DFT results

Sc₂SbTe (No. 123) by DFT (PBEsol) => ⟨ρλ⟩ (orientational average) 17.02 10⁻¹⁶ Ω m², in-plane ρλ product 16.96 10⁻¹⁶ Ω m², ρ_0 × λ (∥ c) 17.13 10⁻¹⁶ Ω m², ν_VRH 0.267, longitudinal wave speed c_L in a polycrystal 4.657 km s⁻¹, transverse sound velocity v_t of the polycrystalline aggregate 2.627 km s⁻¹
SrRhP (P63/mmc) by HSE06 hybrid DFT => theoretical band-gap energy 0.00 eV
rock-salt SnTe (Fm-3m) by PBE0 (remark: doubtful: the run may have ended in a false, metastable or unconverged electronic or spin state) => theoretical band-gap energy 0.56 eV; vs expt.: band gap = 0.3 eV (rock-salt, 0 K, direct)
Cd₆SeTe₅ (No. 25) by r2SCAN+rVV10 => volume per atom 33.5 Å³/atom
NiAg4Al5 (P4/mmm) by HSE06 hybrid DFT => theoretical band-gap energy 0.00 eV
LaFe₂Al (No. 166) by HSE06 hybrid DFT => total magnetic moment per atom 1.22 μB/atom
MgTlInSnS4 (I222) by rev-vdW-DF2 => formation energy from the elements -0.72 eV atom⁻¹
LaPtSi (No. 109), biaxially strained by -1.5% in the (001) plane by vdW-DF-cx => DOS within ~0.2 eV of E_F 0.626 states/eV per atom, average in-plane stress (σ_xx + σ_yy)/2 (tensile > 0) -2.300 GPa
LaPd₂GeSi (No. 107) by vdW-DF3-opt2 => volume per atom 18.8 Å³/atom
MgAl2Se4 (I-42m), +3% biaxial strain in the (001) plane by r2SCAN+D3(BJ) => ε_s 7.6
V₂NbMoC₃ (No. 160) by SevenNet-l3i5 (machine-learned potential) => Voigt–Reuss–Hill shear modulus 66.89 GPa, Hill-averaged Young's modulus 182.0 GPa, second-order elastic constant C11 325.5 GPa, second-order elastic constant C12 166.6 GPa, second-order elastic constant C13 168.3 GPa, second-order elastic constant C33 295.1 GPa
AgInSe₂ (No. 166), uniaxially strained by -1.5% along [11̄00] by PET-OMAD-S (machine-learned potential) => lowest ω_opt(Γ) (< 0 if imaginary) 63.35 1/cm